DFT results

Sn4SiTe6 (space group Cc) was studied in r2SCAN+rVV10, where its Sn 5s electron count per atom (filled states) equals 1.9, its normalized first moment of the occupied Sn 5s projected density of states about the VBM equals -6.28 eV, its Sn 5p electron count per atom (filled states) equals 2.0, its Si 3p electron count per atom (filled states) equals 2.5, its Te 5s electron count per atom (filled states) equals 1.8 and its normalized first moment of the occupied Te 5s projected density of states about the VBM equals -11.25 eV.
Within r2SCAN, AuTi3S6 (space group R-3) is found to have an Au 5d electron count per atom (filled states) of 9.5, a band center ε_5d − EF of occupied Au states of -4.31 eV, a Ti 3d electron count per atom (filled states) of 2.7, a band center ε_3d − EF of occupied Ti states of -3.57 eV, a S 3p electron count per atom (filled states) of 4.6 and a band center ε_3p − EF of occupied S states of -3.91 eV.
half-Heusler NiZnSb was studied in r2SCAN, where its Sb 5p electron count per atom (filled states) equals 4.0 and its band center ε_5p − EF of occupied Sb states equals -3.83 eV.
Ba4Pd3ThO12 (space group R-3m) was studied in r2SCAN, where its Ba 5p electron count per atom (filled states) equals 5.9, its normalized first moment of the occupied Ba 5p projected density of states about the VBM equals -11.34 eV, its Pd 4d electron count per atom (filled states) equals 7.9, its normalized first moment of the occupied Pd 4d projected density of states about the VBM equals -3.67 eV, its Th 6d electron count per atom (filled states) equals 1.7 and its normalized first moment of the occupied Th 6d projected density of states about the VBM equals -2.99 eV.
Within r2SCAN, V12PtGe3 (space group Pmmm) is found to have a Ge 4p electron count per atom (filled states) of 3.3 and a band center ε_4p − EF of occupied Ge states of -3.72 eV.
Within r2SCAN+rVV10, Cu2MnSnTeSe3 (space group Cm) is found to have a Cu 3d electron count per atom (filled states) of 9.8, a normalized first moment of the occupied Cu 3d projected density of states about the VBM of -2.05 eV, a Mn 3d electron count per atom (filled states) of 5.3, a normalized first moment of the occupied Mn 3d projected density of states about the VBM of -3.44 eV, a Sn 5s electron count per atom (filled states) of 1.4 and a normalized first moment of the occupied Sn 5s projected density of states about the VBM of -8.43 eV.
Au4InSnSb2 (space group I4/mmm) was studied in r2SCAN, where its Sb 5p electron count per atom (filled states) equals 3.4 and its band center ε_5p − EF of occupied Sb states equals -3.44 eV.
Tl6VBr8 (space group Fm-3m) was studied in r2SCAN+U+rVV10, where its Tl 6s electron count per atom (filled states) equals 1.9, its normalized first moment of the occupied Tl 6s projected density of states about the VBM equals -4.55 eV, its Tl 6p electron count per atom (filled states) equals 0.8, its V 3d electron count per atom (filled states) equals 3.6, its normalized first moment of the occupied V 3d projected density of states about the VBM equals -0.94 eV and its Br 4p electron count per atom (filled states) equals 5.4.
VMo4Al (space group C2/m) was studied in r2SCAN, where its V 3d electron count per atom (filled states) equals 3.8, its band center ε_3d − EF of occupied V states equals -1.74 eV, its Mo 4d electron count per atom (filled states) equals 5.3, its band center ε_4d − EF of occupied Mo states equals -2.30 eV, its Al 3p electron count per atom (filled states) equals 2.2 and its band center ε_3p − EF of occupied Al states equals -3.00 eV.
Cs2BaI4 (space group C2/m) was studied in r2SCAN+rVV10, where its Cs 5p electron count per atom (filled states) equals 6.0, its normalized first moment of the occupied Cs 5p projected density of states about the VBM equals -7.39 eV, its Ba 5p electron count per atom (filled states) equals 6.0, its normalized first moment of the occupied Ba 5p projected density of states about the VBM equals -12.15 eV, its I 5p electron count per atom (filled states) equals 5.7 and its normalized first moment of the occupied I 5p projected density of states about the VBM equals -0.96 eV.
Within r2SCAN, La2ScPt4Al3 (space group P-4m2) is found to have a Pt 5d electron count per atom (filled states) of 9.0, a band center ε_5d − EF of occupied Pt states of -3.79 eV, an Al 3p electron count per atom (filled states) of 2.2 and a band center ε_3p − EF of occupied Al states of -3.03 eV.
Within r2SCAN, lanthanum phosphate (LaPO4) (space group Cmcm) is found to have an O 2p electron count per atom (filled states) of 4.9 and a normalized first moment of the occupied O 2p projected density of states about the VBM of -2.41 eV.
Within r2SCAN, Zr2TiNi2Pd2As4 (space group Pm) is found to have a Zr 4d electron count per atom (filled states) of 3.1, a band center ε_4d − EF of occupied Zr states of -3.02 eV, a Ti 3d electron count per atom (filled states) of 2.8, a band center ε_3d − EF of occupied Ti states of -2.31 eV, a Ni 3d electron count per atom (filled states) of 8.9 and a band center ε_3d − EF of occupied Ni states of -2.39 eV.
Within r2SCAN, Ba3SrAg (space group Cm) is found to have a Ba 5p electron count per atom (filled states) of 6.0, a band center ε_5p − EF of occupied Ba states of -14.60 eV, an Ag 4d electron count per atom (filled states) of 9.9 and a band center ε_4d − EF of occupied Ag states of -4.84 eV.
Mg5Zn6Al (space group Immm) was studied in r2SCAN, where its Zn 3d electron count per atom (filled states) equals 10, its band center ε_3d − EF of occupied Zn states equals -7.81 eV, its Al 3p electron count per atom (filled states) equals 3.5 and its band center ε_3p − EF of occupied Al states equals -4.00 eV.
Nb6MnRu (space group I4/mmm) was studied in r2SCAN, where its Nb 4d electron count per atom (filled states) equals 4.2, its band center ε_4d − EF of occupied Nb states equals -2.02 eV, its Mn 3d electron count per atom (filled states) equals 5.7, its band center ε_3d − EF of occupied Mn states equals -2.25 eV, its Ru 4d electron count per atom (filled states) equals 7.2 and its band center ε_4d − EF of occupied Ru states equals -2.88 eV.
Ho2Ni2In (space group Cmmm) was studied in r2SCAN, where its In 5p electron count per atom (filled states) equals 2.3 and its band center ε_5p − EF of occupied In states equals -2.15 eV.
aluminum phosphate (AlPO4) (space group C2) was studied in r2SCAN, where its Al 3p electron count per atom (filled states) equals 0.7, its normalized first moment of the occupied Al 3p projected density of states about the VBM equals -4.31 eV, its P 3p electron count per atom (filled states) equals 1.1, its normalized first moment of the occupied P 3p projected density of states about the VBM equals -5.13 eV, its O 2p electron count per atom (filled states) equals 5.1 and its normalized first moment of the occupied O 2p projected density of states about the VBM equals -2.64 eV.
Ca2Rh4ZnGa3 (space group P-4m2) was studied in r2SCAN, where its Ga 4p electron count per atom (filled states) equals 2.3 and its band center ε_4p − EF of occupied Ga states equals -2.82 eV.
Within r2SCAN, gamma-lead tetragermanate is found to have a Ge 4p electron count per atom (filled states) of 1.0, a normalized first moment of the occupied Ge 4p projected density of states about the VBM of -4.36 eV, an O 2p electron count per atom (filled states) of 5.0 and a normalized first moment of the occupied O 2p projected density of states about the VBM of -2.51 eV.
ordered Ba3As1.5P0.5 (space group P21/c) was studied in r2SCAN+rVV10, where its P 3p electron count per atom (filled states) equals 5.0 and its normalized first moment of the occupied P 3p projected density of states about the VBM equals -0.80 eV.
Tl2Sr3O6 (space group Pbam) was studied in r2SCAN, where its Tl 6s electron count per atom (filled states) equals 0.9, its normalized first moment of the occupied Tl 6s projected density of states about the VBM equals -5.02 eV, its Tl 6p electron count per atom (filled states) equals 0.8, its normalized first moment of the occupied Tl 6p projected density of states about the VBM equals -2.42 eV, its O 2p electron count per atom (filled states) equals 5.1 and its normalized first moment of the occupied O 2p projected density of states about the VBM equals -1.48 eV.
NaPuMoO4(SO4) (space group I-4) was studied in r2SCAN+U, where its S 3p electron count per atom (filled states) equals 1.2, its normalized first moment of the occupied S 3p projected density of states about the VBM equals -8.44 eV, its O 2p electron count per atom (filled states) equals 4.8 and its normalized first moment of the occupied O 2p projected density of states about the VBM equals -4.58 eV.
Within r2SCAN, La8CoRh2Au (space group P2/m) is found to have a La 5d electron count per atom (filled states) of 2.2, a band center ε_5d − EF of occupied La states of -1.62 eV, a La 4f electron count per atom (filled states) of 0.2, a band center ε_4f − EF of occupied La states of -1.80 eV, a Co 3d electron count per atom (filled states) of 7.9 and a band center ε_3d − EF of occupied Co states of -1.79 eV.
Within r2SCAN, PuZrN2Te (space group P21/m) is found to have a Pu 6d electron count per atom (filled states) of 1.8, a band center ε_6d − EF of occupied Pu states of -3.82 eV, a Pu 5f electron count per atom (filled states) of 5.0, a band center ε_5f − EF of occupied Pu states of -1.70 eV, a Zr 4d electron count per atom (filled states) of 2.2 and a band center ε_4d − EF of occupied Zr states of -3.74 eV.
Within r2SCAN+rVV10, SiH2Se (space group Pnna) is found to have a Si 3p electron count per atom (filled states) of 2.3, a H 1s electron count per atom (filled states) of 1.1, a normalized first moment of the occupied H 1s projected density of states about the VBM of -4.28 eV, a Se 4p electron count per atom (filled states) of 4.5 and a normalized first moment of the occupied Se 4p projected density of states about the VBM of -2.06 eV.
NaCd2AlO4 (space group I-42m) was studied in r2SCAN, where its Cd 4d electron count per atom (filled states) equals 9.9, its normalized first moment of the occupied Cd 4d projected density of states about the VBM equals -6.32 eV, its Al 3p electron count per atom (filled states) equals 0.8, its normalized first moment of the occupied Al 3p projected density of states about the VBM equals -2.86 eV, its O 2p electron count per atom (filled states) equals 5.3 and its normalized first moment of the occupied O 2p projected density of states about the VBM equals -1.83 eV.
Pb3Sb2Te2S4 (space group R-3m) was studied in r2SCAN+rVV10, where its Te 5s electron count per atom (filled states) equals 1.9, its normalized first moment of the occupied Te 5s projected density of states about the VBM equals -11.23 eV, its Te 5p electron count per atom (filled states) equals 4.2, its normalized first moment of the occupied Te 5p projected density of states about the VBM equals -2.73 eV, its S 3p electron count per atom (filled states) equals 4.7 and its normalized first moment of the occupied S 3p projected density of states about the VBM equals -2.98 eV.
Within r2SCAN, Au8Zn2Sn (space group C2/m) is found to have a Sn 5p electron count per atom (filled states) of 2.7 and a band center ε_5p − EF of occupied Sn states of -3.72 eV.
Within r2SCAN, HfNbAs (space group Pnma) is found to have an As 4p electron count per atom (filled states) of 3.6 and a band center ε_4p − EF of occupied As states of -4.91 eV.
Within r2SCAN, Tl2Zr(PO4)2 (space group P-3) is found to have a P 3p electron count per atom (filled states) of 1.0, a normalized first moment of the occupied P 3p projected density of states about the VBM of -4.96 eV, an O 2p electron count per atom (filled states) of 5.0 and a normalized first moment of the occupied O 2p projected density of states about the VBM of -2.56 eV.
LaBS3O12 (space group C2/c) was studied in r2SCAN, where its S 3p electron count per atom (filled states) equals 1.3, its normalized first moment of the occupied S 3p projected density of states about the VBM equals -6.40 eV, its O 2p electron count per atom (filled states) equals 4.8 and its normalized first moment of the occupied O 2p projected density of states about the VBM equals -3.03 eV.